First-principles data

At the r2SCAN+rVV10 level, a surface O atom (bonded to 3 Zn, and to Si of the adsorbate; 0.1 Å above the adsorbate-free surface's top heavy atom) beside the adsorbed product of the step SiH(NMe2)3 → SiH(NMe2)2* + NMe2* on clean (10-10) surface of wurtzite ZnO (areal coverage of 0.75 per square nanometer) (remark: the product may have lower forms) shows a minimum O–Zn bond length of 2.04 Å, a distance from O to its farthest bonded Zn neighbor of 2.23 Å and an interatomic distance of the O-Si bond (substrate to adsorbate) of 1.64 Å.